Calculated properties

Task: estimate the r2SCAN meta-GGA result for an O atom (bonded to 3 Ga; 2.84 Å from the defect) at an O vacancy holding two H (charge 0; as two H on metals; the missing O was bonded to 2 Ga and 1 Zn; nearest metals Ga at 1.7 Å, Ga at 1.9 Å, Zn at 2.0 Å, Ga at 3.0 Å and Ga at 3.2 Å) in a-Ga-Zn-O (cation ratio Ga:Zn = 5:1) (remark: not checked against measurements; a learned potential made the glass; with the core hole its sign may differ).
Answer: initial-state O 1s core-level shift (CLS) from the mean O binding energy in the defect-free film 0.10 eV and initial-state chemical shift of the O 1s XPS binding energy from the same atom's defect-free value 0.21 eV

Q: What does HSE06 hybrid DFT give for the complex formed by substitutional boron and substitutional oxygen in cubic diamond (C) (charge 0, spin 1/2, about Cs symmetry, nucleus: C with 4 C at 1.53 to 1.54 Å, 3.71 Å from the atom with the most spin, mean of 2 alike)?
A: The isotropic ¹³C hyperfine coupling constant is 11.2 MHz, the b(¹³C) (where A∥ = a + 2b) is 1.39 MHz, the spin density integrated over the atom's Voronoi cell is 0.010 electrons, the N<sub>s</sub>↑ − N<sub>s</sub>↓ in the atom's PAW sphere is 0.002 electrons and the atomic p spin population ρ<sub>p</sub> (PAW sphere) is 0.005 electrons.

Q: What does RPBE on r2SCAN geometries give for one impact of a neutral 25 eV Ar atom on H-terminated Si(111) (one H per surface Si atom) (perpendicular incidence, target point 0.1 Å from the highest Si, line 0.10 Å from H lying 1.5 Å above the top and 0.10 Å from Si lying at the top, substrate at 0 K) (remark: not checked against measurements; one trajectory, not a mean)?
A: The net energy change of the relaxed slab plus any departed species at rest, relative to the pristine slab and the free projectile is 8.29 eV.

Q: What does r2SCAN meta-GGA give for a Ga atom (bonded to 4 O; to 5 O without the defect; 2.60 Å from the defect) at an O vacancy (charge +2; the missing O was bonded to 2 Ga and 1 Zn; nearest metals Ga at 1.9 Å, Zn at 2.3 Å, Ga at 2.6 Å, Zn at 3.2 Å and Zn at 3.2 Å) in amorphous In-Ga-Zn-O (In:Ga:Zn = 1:2:1) (remark: not checked against measurements; a learned potential made the glass; without the cell's charged background, about 0.2 eV higher per unit of positive charge; with the core hole its sign may differ)?
A: The initial-state Ga 1s core-level shift (CLS) from the mean Ga binding energy in the defect-free film is 0.13 eV and the initial-state chemical shift of the Ga 1s XPS binding energy from the same atom's defect-free value is 0.18 eV.

Q: What does r2SCAN+rVV10 give for the band of the C-H stretch of CH2 bonded to two Mo and O (the higher in wavenumber of 2 such; one mode per cell) at the reacting site after the step OMe* → H2C=O* + H* (earlier: OMe is adsorbed alone) on adsorbate-free Mo(110) (lateral cell size 1.1 nm²) (remark: the product may have lower forms)?
A: The average interatomic distance in the bonds that stretch is 1.097 Å and the Cartesian IFC between the bonded atoms in the bond direction is 29.3 eV/Å².

Q: What does transition-state theory with Eckart tunneling on CCSD(T)//ωB97X-D3(BJ) give for the bimolecular gas-phase abstraction step CH<sub>3</sub> + VOCl<sub>3</sub> → CH<sub>3</sub>Cl + VOCl<sub>2</sub> (remark: not checked against measurements; its basis overbinds saddles with such heavy atoms, so the barrier is probably too low)?
A: The log₁₀ of the rate coefficient in cm³ molecule⁻¹ s⁻¹ at 100 °C in the high-pressure limit is -15.6, the log₁₀ of the rate coefficient in cm³ molecule⁻¹ s⁻¹ at 200 °C in the high-pressure limit is -14.8, the log₁₀ of the rate coefficient in cm³ molecule⁻¹ s⁻¹ at 300 °C in the high-pressure limit is -14.3 and the log₁₀ of the rate coefficient in cm³ molecule⁻¹ s⁻¹ at 400 °C in the high-pressure limit is -14.0.

Q: What does LAK on r2SCAN geometries give for an O atom (bonded to 4 In; 3.80 Å from the defect) at interstitial H (charge +1; as a hydroxyl; nearest metals Zn at 2.5 Å, In at 2.6 Å, In at 2.6 Å, In at 2.7 Å and In at 3.1 Å) in amorphous In-Zn oxide (In:Zn = 1:1) (remark: such values missed their lab check; a learned potential made the glass; includes a lasting rearrangement of the glass)?
A: The ¹⁷O NMR quadrupolar coupling parameter C_Q is 2.28 MHz.

Task: estimate the RPBE//r2SCAN+rVV10 result for the ligand transfer F* + TiCl4 → Cl* + TiFCl3, which hands Cl to a top Ga atom (originally bonded to 6 F) on GaF3(01-12) at its sixfold site (2.01 nm² cell) (remark: r2SCAN+rVV10 missed its lab check on barriers; a higher saddle may lie on the way; the saddle covers only part of the step; the saddle may be that of another motion).
Answer: activation energy from the adsorbed state 0.43 eV, apparent activation barrier relative to the separated reactants 0.65 eV and barrier for the reverse step, starting from the adsorbed products 0.33 eV

Q: What does r2SCAN+rVV10 give for the etch step (*Ge)GeBr3 + Br(g) → *Ge• + GeBr4(g) (Br• breaking the last Ge-Ge back bond; once the site has reacted with 2 HBr) on H-terminated Ge(100)-(2×1), one H per dimer atom (lateral cell area of 1.28 nm²) (remark: its electronic state is in doubt)?
A: The interatomic Ge-Br distance in the activated complex (bond made by the reaction) is 2.41 Å, the Ge-Ge interatomic distance at the saddle point, a bond the reaction breaks is 2.94 Å and the lower limit of the imaginary vibrational frequency at the transition state is 41 cm-1.

Task: estimate the HSE06 on r2SCAN+rVV10 geometries result for rs-GaN with 25 cation% Cr (zero stress, one Ga<sub>36</sub>Cr<sub>12</sub>N<sub>48</sub> special quasirandom structure (SQS)) (remark: this method missed its lab check; an electronic state is unsure).
Answer: computed band gap (counting any defect levels) 2.41 eV

Q: What does LC-ωPBE-D3(BJ)/SMD//B3LYP-D4 give for Ta–O bond cleavage in TaO(OH)<sub>2</sub>-OTaO(OH)<sub>2</sub> (a cluster model of Ta<sub>2</sub>O<sub>5</sub>) by HF<sub>2</sub>⁻ in aqueous solution (microsolvated by 3 extra waters, 1 mol/L etchant, metal binds the entering ligand first) (remark: this method missed its lab check; includes the metal's uptake of water; the metal may hold too few waters; forms with a further bridge, which can be much lower, were left out)?
A: The ΔG of the reactant complex vs. separated reactants (25 °C) is -74.3 kJ/mol, the free energy of TS1 (Ta–F formation with H transfer) relative to the isolated reactants at 25 °C is -48.3 kJ/mol, the G(TS2) − G(separated reactants) for H transfer at 25 °C is -97.7 kJ/mol, the Gibbs energy of the 2nd intermediate with respect to the infinitely separated reactants at 25 °C (bond retained, new group other than water coordinated to the metal) is -118.4 kJ/mol and the free-energy change at 25 °C on going from the isolated reactants to the third transition state (formation of the Ta-F bond) is -91.9 kJ/mol.

Q: What does rev-vdW-DF2 give for the Si<sub>2</sub>H<sub>6</sub>* → 2SiH<sub>3</sub>* step on Si-terminated NbSi<sub>2</sub>(10-12) + 13.7 Si/nm² (simulation cell of 1.53 nm² in the surface plane) (remark: this method missed its lab check on clean surfaces' barriers; the layer has a lower arrangement that the search missed; it binds differently on the clean surface; the clean surface's value is doubtful)?
A: The change in apparent activation energy relative to the clean surface, both measured from the gas phase is 1.26 eV.

Task: estimate the rev-vdW-DF2 result for c-[CCCH<sub>2</sub>CHCCHCHCH]* + O* → c-[CCCHCHCCHCHCH]* + OH* on Rh(100) (remark: not checked against measurements).
Answer: reaction energy relative to isolated adsorbed species, without coadsorbate interactions 0.06 eV

Q: What does r2SCAN on HSE06 geometries give for the complex formed by gallium replacing zirconium and nitrogen replacing oxygen in m-ZrO<sub>2</sub> (charge +1, spin 1/2, on the O site with 3 Zr at a mean 2.09 Å, about C1 symmetry, nucleus: O with 3 Zr at 2.03 to 2.19 Å, 2.84 Å from the atom with the most spin) (remark: this charge is never the stable one; in a test radical the isotropic part was over 25% off the all-electron value)?
A: The a<sub>iso</sub>(¹⁷O) is -7.86 MHz and the electron–nuclear dipolar coupling constant T for ¹⁷O (A∥ = A<sub>iso</sub> + 2T) is -3.79 MHz.

Q: What does HSE06 hybrid DFT give for interstitial O near the interface of amorphous Al2O3 on amorphous InGaZn4O7 (5.7 Å into the amorphous InGaZn4O7 from interface 1, bonded to 1 Ga + 2 Zn at charge +1, bonded to 3 Ga at charge -2, Fermi level at the VBM of amorphous InGaZn4O7, against O2 molecules) (remark: one site in one model; includes a wider rearrangement of the stack; the defect moves or rebonds away from this site; not converged with the cell's size; its depth differs with its charge; not checked against measurements)?
A: The formation energy of the -2 charge state is 4.26 eV.

Q: What does HSE06 hybrid DFT give for Ge on S's site in Zn4SeS3 in P-43m (an ordered alloy, with the pure elements as reservoirs) (remark: not checked against measurements)?
A: The defect formation energy with E<sub>F</sub> halfway between the VBM and CBM is 4.43 eV, the energetically most favorable charge state, Fermi level halfway between VBM and CBM is 0.00 e, the formation energy in the +4 charge state with the Fermi level at the valence band maximum is 1.83 eV, the formation energy in the +1 charge state with the Fermi level at the valence band maximum is 3.54 eV, the formation energy in the 0 charge state with the Fermi level at the valence band maximum is 4.43 eV and the formation energy in the -1 charge state with the Fermi level at the valence band maximum is 6.31 eV.

Q: What does optB88-vdW//rev-vdW-DF2 give for the surface reaction AlH(CH<sub>3</sub>)<sub>2</sub>(a) → Al(CH<sub>3</sub>)<sub>2</sub>(a) + H(a) on the Al termination of Al<sub>3</sub>Ta(110) in the presence of 17.2 preadsorbed Al atoms per nm² (simulation cell of 1.4 nm² in the surface plane) (remark: this method puts whole depositions too far uphill)?
A: The reaction energy relative to isolated adsorbed species, without coadsorbate interactions is 0.16 eV.

Task: estimate the LAK on r2SCAN geometries result for H-substituted anatase TiO<sub>2</sub> (I41/amd) ([H] = 4.6×10²⁰ cm⁻³, 0.781% of O sites) (periodic dopants in the neutral charge state, lattice vectors of the r2SCAN-relaxed undoped host, spin-orbit effects omitted) (remark: not checked against measurements).
Answer: M<sub>rms</sub>·V<sub>cell</sub> for dopant scattering of electrons (q = 0.66 Å⁻¹, states 0.12 eV from E<sub>c</sub>) 9 eV Å³

Task: estimate the r2SCAN+rVV10 result for polar orthorhombic ZrO<sub>2</sub> (space group 29) with cation-site Er at 6.25% and compensating O vacancies on 1.56% of the O sublattice (on a (001) polar-phase template at 0% epitaxial strain, in its own energetically favored orientation, one Zr<sub>30</sub>Er<sub>2</sub>O<sub>63</sub> quasirandom configuration) (remark: not checked against measurements).
Answer: shortest edge length of the pseudo-cubic unit cell 5.075 Å, middle pseudocubic lattice parameter 5.110 Å and longest edge of the pseudocubic cell 5.279 Å

Task: estimate the r2SCAN-D4/SMD//B3LYP-D4 result for the aqueous cleavage of the Sc-N bond of Sc(OH)2(H2O)-NHSc(OH)2(H2O) (a cluster model of ScN) by acid hydrolysis with H3O⁺ (3 further explicit waters, etchant at 1 mol/L, hydrolysis) (remark: this method missed its lab check; the change with temperature is unreliable; the metal has fewer neighbors than in many solids, so may react far more easily than its film; the metal may hold too few waters; ωB97M-V's barriers on metals are below measured ones; forms with a further bridge, which can be much lower, were left out).
Answer: lg(k/s⁻¹) per bond from Eyring theory at 80 °C and c(etchant) = 1 mol/L 5.5 and lg(k/s⁻¹) per bond from Eyring theory at 160 °C and c(etchant) = 1 mol/L 6.7

Task: estimate the r2SCAN+rVV10 result for the reaction Si-O + HBr → Si-Br + H-O of one molecule with one Si-O bond in H-free a-SiO_xC_y with 9 at.% C (cell composition Si<sub>42</sub>C<sub>10</sub>O<sub>64</sub>) (after reaction at a typical 1.63 Å bond between the Si under attack (4 O neighbors) and the leaving O (2 Si neighbors, bond angle 134°)) (remark: the glass is a bond-switching model; the attacked bond doesn't fully break).
Answer: Bader charge on the attacked Si atom 3.14 e, net Bader charge on the departing O -1.53 e, q<sub>Bader</sub>(Br of the molecule) -0.67 e and AIM charge on the hydrogen atom being transferred 0.68 e

Q: What does rev-vdW-DF2 give for the reaction Pt(CH3)3(Cp)* → Pt(CH3)3* + (Cp)* on Si-terminated PtSi(011) (axes b < a < c) precovered with 3.8 CH3 per nm² (simulation cell of 1.58 nm² in the surface plane) (remark: the barrier may be too high, as the path starts above the reactants' lowest state; the saddle has no imaginary mode on a rigid slab; further bonds break past the saddle)?
A: The Pt–C distance in the transition state, breaking bond is 2.50 Å, the net Bader charge of the adsorbate at the transition state is -0.49 e and the ZPVE correction to the forward barrier height is -0.04 eV.

Q: What does rev-vdW-DF2 give for the band of the In-O stretch of O bonded to Hf and three In (mixed with the In-O stretch of O bonded to Hf and two In; symmetric Hf-Cl stretch of Cl bonded to Hf; one mode per cell) at the reacting site after the step HfCl4 → HfCl3* + Cl* on adsorbate-free bixbyite-structure In<sub>2</sub>O<sub>3</sub>(111) (lateral cell size 1.8 nm²) (remark: such values missed their lab check in r2SCAN+rVV10; the product may have lower forms; less sure, as it couples to atoms that were held)?
A: The harmonic wavenumber is 362 cm-1.

Task: estimate the r2SCAN meta-GGA result for a freestanding 0.79-nm-diameter nanowire oriented along the [110] direction of OsSi in Pm-3m, No. 221 (16-atom Os<sub>8</sub>Si<sub>8</sub> repeat unit) (remark: this method missed its lab check on elements' work functions; magnetic here, unlike the bulk, perhaps spuriously).
Answer: work function Φ 4.62 eV